tetragonal KAuIn3 in I4mm, #107 was studied in r2SCAN, where its CIELAB lightness L* equals 82, its a* coordinate in CIELAB color space equals 3, its b* (CIELAB color) equals 3 and its C*ab equals 4.
Within r2SCAN, tetragonal VMoCo6 in P4/mmm, #123 is found to have a CIELAB lightness L* of 86, an a* coordinate in CIELAB color space of 0.00, a b* (CIELAB color) of 1 and a C*ab of 1.
Within r2SCAN, tetragonal Ba2IrPdGe in P4/nmm, #129 is found to have a CIELAB lightness L* of 69, an a* coordinate in CIELAB color space of 0.00, a b* (CIELAB color) of 5 and a C*ab of 5.
La2MgPd3Zn4 in P-4m2 was studied in r2SCAN, where its CIELAB lightness L* equals 81, its a* coordinate in CIELAB color space equals 2, its b* (CIELAB color) equals 9 and its C*ab equals 10.
tetragonal Ta3W5 in P4/mmm, #123 was studied in r2SCAN, where its CIELAB lightness L* equals 79, its a* coordinate in CIELAB color space equals 1, its b* (CIELAB color) equals 2 and its C*ab equals 3.
tetragonal CrMn2Ru in P4/mmm, #123 was studied in r2SCAN, where its CIELAB lightness L* equals 75, its a* coordinate in CIELAB color space equals 0.00, its b* (CIELAB color) equals -3 and its C*ab equals 3.
cubic MgRhPdGe in F-43m, #216 was studied in r2SCAN, where its CIELAB lightness L* equals 67, its a* coordinate in CIELAB color space equals 1, its b* (CIELAB color) equals 2 and its C*ab equals 2.
tetragonal Ag15Al4Sn in P4/mmm, #123 was studied in r2SCAN, where its CIELAB lightness L* equals 91, its a* coordinate in CIELAB color space equals -2, its b* (CIELAB color) equals 13 and its C*ab equals 13.